Computed values

1. Rb3Y2ScTe6 in C2/m: r2SCAN+rVV10 density-of-states mass of conduction electrons 1.6 m_0, CB effective density of states at 300 K 4.9e+19 cm^-3, energy distance from the lowest conduction band to the next 0.16 eV, effective hole mass 0.51 m_0, valence band DOS mass 1.0 m_0, effective density of states for holes at T = 300 K 2.6e+19 cm^-3